DFT results

Fe2 Mo3 O12 (R-3), (01-12) face, on: cation by r²SCAN+U => E_ad of H2O on a metal(loid) cation -1.07 eV, E_ad of NH3 on a metal(loid) cation -1.36 eV, H2O adsorption energy minus NH3 adsorption energy on a metal/metalloid cation 0.28 eV
Ca2MnZr3O9 (P-3), (0001) surface, on: cation by DFT (r2SCAN) => E_ad of H2O on a metal(loid) cation -0.76 eV, E_ad of NH3 on a metal(loid) cation -0.93 eV, H2O adsorption energy minus NH3 adsorption energy on a metal/metalloid cation 0.16 eV
Sr5Ga6O14 (P21/c), (101) surface by DFT (r2SCAN) (remark: with the H2O split) => E_ad of H2O on a metal(loid) cation -2.04 eV
Ga1 O4 V1 (Cmcm), (110) face, on: cation by r²SCAN+U+rVV10 (remark: with the H2O split) => E_ad of H2O on a metal(loid) cation -2.68 eV
AuVO3 (Imma), (011) surface, on: cation by DFT (r2SCAN) => E_ad of H2O on a metal(loid) cation -1.01 eV, E_ad of NH3 on a metal(loid) cation -2.18 eV
CuVMoO5(TeO3) (P21/c), (10-2) surface, on: cation by DFT (r2SCAN) => E_ad of H2O on a metal(loid) cation -0.78 eV, E_ad of NH3 on a metal(loid) cation -1.26 eV, H2O adsorption energy minus NH3 adsorption energy on a metal/metalloid cation 0.48 eV
Fe3BO6 (Pnma), (121) surface, on: cation by r²SCAN+U (remark: with the H2O split) => E_ad of H2O on a metal(loid) cation -1.83 eV
Cr1 O6 Sb1 Ti1 (Cmm2), (100) face, on: cation by r²SCAN+U => E_ad of H2O on a metal(loid) cation -1.40 eV, E_ad of NH3 on a metal(loid) cation -1.80 eV, H2O adsorption energy minus NH3 adsorption energy on a metal/metalloid cation 0.40 eV
ilmenite NiTiO3 (R-3), (10-14) face, on: cation by DFT (r2SCAN) (remark: with the H2O split) => E_ad of H2O on a metal(loid) cation -1.22 eV, CO adsorption energy minus H2O adsorption energy on a metal/metalloid cation 0.41 eV
Ag2 Ni3 O6 (C2/m), (100) face, on: cation by r²SCAN+U => E_ad of H2O on a metal(loid) cation -0.82 eV, E_ad of NH3 on a metal(loid) cation -0.79 eV, H2O adsorption energy minus NH3 adsorption energy on a metal/metalloid cation -0.04 eV
ScTaO4 (C2/m), (001) surface, on: cation by DFT (r2SCAN) => E_ad of H2O on a metal(loid) cation -0.69 eV, E_ad of NH3 on a metal(loid) cation -0.75 eV, H2O adsorption energy minus NH3 adsorption energy on a metal/metalloid cation 0.06 eV
Cu1 Ni2 O12 Sr2 V3 (C2/c), (100) face, on: cation by r²SCAN+U (remark: with the H2O split) => E_ad of H2O on a metal(loid) cation -2.52 eV, CO adsorption energy minus H2O adsorption energy on a metal/metalloid cation 1.35 eV
Cu2 Mn3 Ni1 O8 (C2/m), (001) face by r²SCAN+U => E_ad of H2O on a metal(loid) cation -1.18 eV, E_ad of CO on a metal(loid) cation -2.24 eV, CO adsorption energy minus H2O adsorption energy on a metal/metalloid cation -1.06 eV